{"formula": "N substituting for O close to the interface between amorphous Al2O3 and bixbyite In2O3(001)", "case": "2.5 Å into the bixbyite In2O3 from interface 1", "xc": "TASK", "remark": "one site in one model; shallow levels aren't counted", "energetically favoured defect charge with the Fermi level at the VB edge of bixbyite-type In2O3 [e]": 3, "lowest-energy charge state when the Fermi level lies at the conduction band edge of bixbyite In2O3 [e]": -1}